Computed values

- slab model of the orthorhombic Pca21 HfO2 (101) surface (free-standing, 8 cation layers), polar axis c, in-plane lattice relaxed, with areas as cut, with 1 × (OH⁻ added on the positive face and H⁺ added on the negative face) per 36 Å² cell: HSE06 on r2SCAN+rVV10 geometries (remark: not checked against measurements; sensitive to the arrangement of H; the k-mesh can miss a band edge) χ (bulk CBM, P⁺ surface) 0.95 eV, bulk-based EA of the negatively polarized surface 0.87 eV
- amorphous InGaZnO4 (cooled at 3 K/ps), O atom (bonded to 2 In, 1 Ga and 1 Zn; 3.02 Å from the defect) at an O vacancy holding one H (charge +1; as H on metal; the missing O was bonded to 2 In and 1 Ga; nearest metals Ga at 1.9 Å, In at 2.0 Å, In at 2.4 Å, Ga at 3.3 Å and Zn at 3.4 Å): HSE06 on r2SCAN geometries (remark: such values missed their lab check; a learned potential made the glass) ¹⁷O quadrupole coupling C_Q (eQV_zz/h) -2.72 MHz
- fourth transition state in the aqueous cleavage of the Si-N bond of SiF3-N(SiH3)2 (a cluster model of silicon nitride) by HF with HCl, 3 further explicit waters, etchant at 1 mol/L, its parts already together, associative path; at this point: Si-N breaks: B3LYP-D4/C-PCM internuclear distance of the scissile Si–N bond to the leaving group 3.467 Å, abs(ν_imag) 45 cm-1
- surface-bound Al(CH3) on the (111) facet of nickel, simulation cell of 0.85 nm² in the surface plane: RPBE//rev-vdW-DF2 (remark: not checked against measurements) average formation energy per adsorbed species at 9.4 per square nanometre, referred to solid aluminum and the gases CH4 and H2 -0.05 eV, average formation energy per adsorbed species at 10.6 per square nanometre, referred to solid aluminum and the gases CH4 and H2 0.15 eV
- aqueous oxidation of the Si-H bond of Si(BH3⁻)(SiH3)(OH)-H (a cluster model of silicon with boron) by H2O2, single-step oxidation in 1 M etchant, 3 extra water molecules treated explicitly: ωB97M-V/SMD//B3LYP-D4 (remark: this method missed its lab check) electronic energy change on forming the reactant complex from the isolated reactants -36.2 kJ/mol, relative electronic energy of the product complex (separated reactants set to zero) -481.7 kJ/mol
- one silver atom incorporated on the tantalum sublattice of TaSi2 at 3.3 Å below the silicon-terminated (10-12) face: RPBE on rescaled rev-vdW-DF2 geometries (remark: the same calculation in rev-vdW-DF2 missed its lab check on pure metals) substitution energy of Ag for Ta relative to bulk Ag and bulk Ta 3.29 eV, E_seg (vs. equivalent site 4.2 Å deep, negative when this site is preferred) -0.41 eV
- P substituting for Sc at the coincidence interface of Al3Sc(111) with two sheets of graphene, one solute atom per 0.87 nm², matched at 3:16 surface cells, rotated by 30°, graphene strained by 1.8% and 1.8%: rev-vdW-DF2 (remark: the same calculation in r2SCAN missed its lab check; an idealized interface, with no sites tried inside the graphene) solute-induced change in the work of separation per solute atom in the Rice-Wang model, solute on the Al3Sc side after fracture (negative = embrittling) -0.18 eV
- VCl3(SH) → VCl2(SH) + Cl (gas phase): r2SCAN-D4//ωB97X-D3(BJ) (remark: not checked against measurements) ΔE_diss(0 K) 3.58 eV
- elementary step *CH2CHC → *CHCHC + *H over Sc/Si-terminated ScSi(010) (lattice parameters ordered c < a < b): harmonic transition-state theory on optB88-vdW//rev-vdW-DF2 (remark: the same calculation in rev-vdW-DF2 missed its lab check on barriers) log10 of the forward rate constant in s⁻¹ at 200 °C 4.7, log10 of the forward rate constant in s⁻¹ at 300 °C 6.1, log10 of the forward rate constant in s⁻¹ at 400 °C 7.0, lg(k_rev/s⁻¹) at 300 °C, site-normalised, unit coverages 3.1
- amorphous indium gallium zinc oxide with an atomic ratio of In:Ga:Zn = 3:1:1, Ga atom (bonded to 5 O at 1.88 to 2.01 Å), melt-quench model no. 3, without defects: r2SCAN (remark: such values missed their lab check; a learned potential made the glass) ⁷¹Ga quadrupole coupling C_Q (eQV_zz/h) -11.4 MHz, EFG tensor asymmetry 0.70
- aqueous conversion of [Bi(NH3)2(H2O)6]³⁺ (dodecahedral, singlet) to [Bi(NH3)2(H2O)5]³⁺ (pentagonal bipyramidal, singlet), reaction balanced with liquid water: LC-ωPBE-D3(BJ)/SMD//B3LYP-D4 with no outer waters (remark: not checked against measurements) standard Gibbs energy change (ΔG°, 25 °C) -6.0 kJ/mol
- adlayer of atomic P on Ni-terminated δ-Ni2Si(100) (axes b < a < c), simulation cell of 1.05 nm² in the surface plane: rev-vdW-DF2 WF at 1.0 per nm² 5.04 eV, q_Bader per adsorbate (average, 1.0 nm⁻²) -0.46 e, WF at 3.8 per nm² 5.09 eV, q_Bader per adsorbate (average, 3.8 nm⁻²) -0.24 e, WF at 5.7 per nm² 5.11 eV, q_Bader per adsorbate (average, 5.7 nm⁻²) -0.25 e
- Se + Bi system (two neutral atoms in free space), ΔE = E_pair − ΣE_atom, lowest electronic state identified: scalar-relativistic PBE0 (remark: not checked against measurements; lacks spin-orbit coupling, which matters here) interatomic potential at 1.1 Å 159.5 eV, interatomic potential at 1.2 Å 104.0 eV, interatomic potential at 1.3 Å 68.45 eV, interatomic potential at 1.4 Å 44.95 eV, interatomic potential at 1.5 Å 29.06 eV, interatomic potential at 1.6 Å 18.17 eV
- slab model of the orthorhombic Pca21 ZrO2 (010) surface (free-standing, 5 cation layers), bare slab, polar direction along c: r2SCAN+rVV10 (remark: not checked against measurements; it may have no barrier to the lower form; only metastable) effective coordination number in cation layer 1, counted from the surface with the higher vacuum level 5.0, effective coordination number in cation layer 2, counted from the surface with the higher vacuum level 6.0, effective coordination number in cation layer 3, counted from the surface with the higher vacuum level 6.2, effective coordination number in cation layer 4, counted from the surface with the higher vacuum level 6.3, effective coordination number in cation layer 5, counted from the surface with the higher vacuum level 4.9
- reaction Hacac* → acac* + H* on Al/Sc-terminated Al3Sc(111), Hacac: acetylacetone (enol), acac: acetylacetonate: optB88-vdW//rev-vdW-DF2 (remark: the same calculation in rev-vdW-DF2 missed its lab check) transition-state energy relative to the adsorbed reactant 0.49 eV, energy of the activated complex relative to the reactant in the gas phase -1.32 eV
- fourth intermediate in the aqueous cleavage of the Si-N bond of Si(NH2)3-NHSi(CH3)3 (a cluster model of SiCN) by HF with H3O⁺, 3 further explicit waters, etchant at 1 mol/L, its parts already together, associative path; at this point: adduct: B3LYP-D4/C-PCM internuclear distance of the scissile Si–N bond to the leaving group 1.943 Å
- Cu(111) with adsorbed SiH3OC(CF3)(CHC(CF3)(O)): rev-vdW-DF2 (remark: this method missed its lab check) adsorption energy, with more negative values meaning stronger binding -0.78 eV, ΔEf (references: H2O(g), CH4(g), SiH4(g), HF(g), H2(g)) 8.74 eV
- NH2- and NH-covered beta-phase Si3N4(0001) (6.0 and 6.0 per nm², respectively), C atom (in C10H14IrO4; bonded to O and 2 C; one of 4 alike) of the adsorbed product of the step N-H* + Ir(acac)3 → N-Ir(acac)2* + Hacac, adsorbate coverage of 0.67 per nm²: r2SCAN on r2SCAN+rVV10 geometries (remark: the product may have lower forms; less sure, as electrons probably drifted into a level that the hole pulls down) atoms-in-molecules (AIM) charge on C with the core vacancy present and its charge counted -0.39 e, increase in the adsorbate's Bader electron population with the core hole (an overestimate of the charge transfer) 0.31
- structural model 2 of SiO2 on (001)-oriented Si, interstitial H (charge +1; 0.2 Å into the Si from the interface; nearest its centre are H at 0.0 Å, Si at 1.6 Å and Si at 1.7 Å) in a stack: PBEsol on HSE06 geometries (remark: atoms' shifts narrowly missed their lab check; one small model of the interface; includes a wider rearrangement of the stack; atoms move off their sites) defect-induced ΔEB(Si 2p) (initial state, one atom 3.0 Å from the defect center, higher of 2 distinct values there) 0.70 eV, initial-state Si 2p XPS shift produced by the defect at a single atomic site 3.1 Å from its center 0.51 eV, initial-state O 1s XPS shift produced by the defect at a single atomic site 3.4 Å from its center 0.42 eV, initial-state O 1s XPS shift produced by the defect at a single atomic site 3.5 Å from its center 0.58 eV, initial-state contribution to the defect-induced Si 2p binding-energy shift ΔEB of an individual atom 3.6 Å from the defect center (algebraically lower of 2 distinct shifts at that distance) 0.28 eV, mean defect-induced chemical shift of the silicon 2p binding energy (initial state, 2 atoms, higher-valued of 2 environments at 3.6 Å from the defect centre) 0.56 eV
- Si(110), with one H on each top Si atom, etch step (*Si)(*SiH)2SiF + HCl(g) → (*Si)(*SiH)SiClF + *SiH2 (HCl breaking the Si-Si chain bond), 1.25 nm² cell: RPBE//r2SCAN+rVV10 (remark: r2SCAN+rVV10 missed its lab check on barriers) activation energy Ea with respect to the adsorbed reactant state 1.86 eV, relative TS energy (separated reactants = 0) 1.84 eV, reverse activation energy 1.05 eV
- Rh monovacancy on the Al termination of CsCl-type RhAl(210), unreconstructed surface, lowest-energy termination: RPBE (remark: the same calculation in r2SCAN missed its lab check on pure metals' adatoms) migration energy barrier in the [001] direction 1.73 eV, Q∥ (E_f + Em) for diffusion parallel to [001], stoichiometric crystal at 300 °C 2.59 eV
- In-doped anatase TiO2 with 2 In substituting for Ti and 1 oxygen vacancy per 16 formula units, most favorable arrangement found, cell and ions relaxed, space group Pm, axes referred to ideal anatase, a ≤ b: LDA (remark: the same calculation in PBEsol on the r2SCAN+rVV10 structure missed its lab check) high-frequency dielectric constant along a 6.42, high-frequency dielectric constant along b 6.03, high-frequency dielectric constant along c 5.85
- Hf(OMe)4 adsorbed on Mo(110), with half a layer of O in threefold hollows (2×1), molecular adsorption, coverage 0.89 nm⁻²: r2SCAN+rVV10 net Bader charge of the adsorbate 0.12 e, adsorbate-induced work function change -0.89 eV
- amorphous indium gallium zinc oxide with an atomic ratio of In:Ga:Zn = 2:1:2, O atom (bonded to 3 In and 1 Zn; 3.08 Å from the defect) at interstitial H (charge -1; as H on metal; nearest metals In at 1.9 Å, In at 2.0 Å, Zn at 3.1 Å, Zn at 3.3 Å and Zn at 3.5 Å): HSE06 on r2SCAN geometries (remark: such values missed their lab check; a learned potential made the glass; usually not the lowest form at this charge; includes a lasting rearrangement of the glass) ¹⁷O quadrupole coupling C_Q (eQV_zz/h) -1.84 MHz